Compound; Symmetry; Case; Theory; Remark; Result; measured
CaY2SnO6; R3, rhombohedral; +1.5% biaxial strain parallel to (10-10); MACE-MPA-0 (machine-learned potential); -; volume 14.6 Å³ per atom; -
Zr2GeAsTe2; P-4m2, tetragonal; -; r2SCAN+D3(BJ); -; density of states within about 0.2 eV of the Fermi level 0.296 states/eV per atom; -
BeCd2ZnTe4; R3m, rhombohedral; -; DFT-PBEsol; -; volume 29.4 Å³ per atom; -
KCl2; C2/m; -; HISS; -; calculated band gap 5.19 eV; -
InBSb2; R3m; -; hybrid DFT (HSE06); -; density of states within about 0.2 eV of the Fermi level 0.267 states/eV per atom; -
Cd2SrAs2; P-3m1, trigonal; -; DFT-PBEsol; -; calculated band gap 0.19 eV; -
Ba2CuO2F; R-3m; -; hybrid DFT (HSE06); -; bulk modulus 48 GPa; -
ordered Mg0.5Zn0.5Zr; P4mm, tetragonal; -; DFT (r2SCAN); -; formation energy -0.12 eV per atom; -
HfMn3P2; I4mm, tetragonal; fixed HfTi3P2 cell; DFT-PBEsol; -; "density of states within about 0.2 eV of the Fermi level 0.568 states/eV per atom; spin polarisation near the Fermi level 1.68 %; largest spin moment on one atom 3.415 μB"; -
CaCdAl4; F-43m, cubic; -; DFT-PBEsol; -; bulk modulus 59 GPa; -
WRu3Ge4; R3, rhombohedral; -; hybrid DFT (HSE06); -; "density of states within about 0.2 eV of the Fermi level 0.374 states/eV per atom; shear modulus (Hill average) 88.33 GPa; Young's modulus (Hill average) 231.7 GPa; elastic constant C11 353.3 GPa; elastic constant C12 143.3 GPa; elastic constant C13 112.8 GPa"; -
Rh2AgGa3; P4/mmm; -; DFT-PBEsol; -; bulk modulus 148 GPa; -
MgCdZnS3; Cm, monoclinic; -; DFT (LDA); -; calculated smallest direct gap 1.771 eV; -
ordered NbSe0.75S0.25; P-6m2, hexagonal; -; DFT-PBEsol; -; volume 16.9 Å³ per atom; -
In2Bi2Se5; P-3m1, trigonal; -; BEEF-vdW; without LO-TO splitting; highest zone-center phonon 161 cm⁻¹; -
vacancy-ordered double perovskite Rb2SnCl6; Fm-3m, cubic; uniaxial strain ε = +1% along [001]; DFT (r2SCAN); -; "lowest optical phonon at the zone centre (negative if imaginary) 24.09 cm⁻¹; mean electronic relative permittivity 2.731; long-wavelength refractive index (mean over directions) 1.652; birefringence (extraordinary less ordinary index) 0.000"; unstrained Rb2SnCl6 (Fm-3m): refractive index = 1.658 (at 589 nm)